1. Si₂N₂O glass, Si-on-O antisite defect (Si_O), mean over sites: r2SCAN meta-GGA (remark: the same calculation in HSE06 failed its lab check in oxides; a learned potential made the glass) transition level above valence band (+2/+1) 0.99 eV, transition level above valence band (+1/0) 1.28 eV, transition level above valence band (0/-1) 2.68 eV, transition level above valence band (-1/-2) 2.91 eV, transition level above valence band (+2/0) 1.13 eV, transition level above valence band (0/-2) 2.79 eV
2. HfSiO₄ glass, interstitial Pt (Ptᵢ), mean over sites: r2SCAN meta-GGA (remark: the same calculation in HSE06 failed its lab check; a learned potential made the glass) transition level above valence band (+3/+2) -0.27 eV, transition level above valence band (+2/+1) 1.53 eV, transition level above valence band (+1/0) 1.61 eV, transition level above valence band (0/-1) 3.52 eV, transition level above valence band (+2/0) 1.57 eV
3. Y₂O₃ glass, Sn substitutional on Y (Sn_Y), mean over sites: r2SCAN meta-GGA (remark: the same calculation in HSE06 failed its lab check; a learned potential made the glass) transition level above valence band (+1/0) 2.90 eV, transition level above valence band (0/-1) 1.78 eV, transition level above valence band (+1/-1) 2.34 eV
4. SiO₂ glass, Cl substitutional on O (Cl_O), mean over sites: r2SCAN meta-GGA (remark: the same calculation in HSE06 failed its lab check; a learned potential made the glass) transition level above valence band (+1/0) 4.04 eV, transition level above valence band (0/-1) 3.90 eV, transition level above valence band (+1/-1) 3.97 eV
5. ZrO₂ glass, Zn substitutional on Zr (Zn_Zr), mean over sites: HSE06 hybrid DFT (remark: this method failed its lab check; a learned potential made the glass) transition level above valence band (0/-1) 2.10 eV, transition level below conduction band (0/-1) 3.11 eV, transition level above valence band (-1/-2) 1.43 eV, transition level below conduction band (-1/-2) 3.78 eV, transition level above valence band (0/-2) 1.76 eV, transition level below conduction band (0/-2) 3.45 eV
6. amorphous ZnSnO3, Cl on O's site, mean over sites: r2SCAN meta-GGA (remark: the same calculation in HSE06 failed its lab check; a learned potential made the glass; only 2 of 6 sites gave a value) transition level above valence band (+1/0) 1.96 eV, transition level above valence band (0/-1) 1.30 eV
7. Zr₂Al₂O₇ glass, interstitial Cu (Cuᵢ), mean over sites: HSE06 hybrid DFT (remark: this method failed its lab check; a learned potential made the glass) transition level above valence band (+1/-1) 4.33 eV, transition level below conduction band (+1/-1) 0.94 eV
8. La₂O₃ glass, Ir substitutional on La (Ir_La), mean over sites: HSE06 hybrid DFT (remark: this method failed its lab check; a learned potential made the glass) transition level above valence band (+2/+1) 1.91 eV, transition level below conduction band (+2/+1) 2.90 eV, transition level above valence band (+1/0) 2.01 eV, transition level below conduction band (+1/0) 2.81 eV, transition level above valence band (0/-1) 2.55 eV, transition level below conduction band (0/-1) 2.26 eV